According to DFT (r2SCAN), As_O in α-Al2O3 (net spin 1 μB at charge +2 and 0 μB at charge +1) (remark: one charge is never the lowest (negative U)) has a mass-weighted structural difference ΔQ = (Σ mi ΔR_i²)^½ between charge states +2 and +1 of 2.33 amu^½ Å and a largest atomic displacement between the +2 and +1 charge states of 0.19 Å.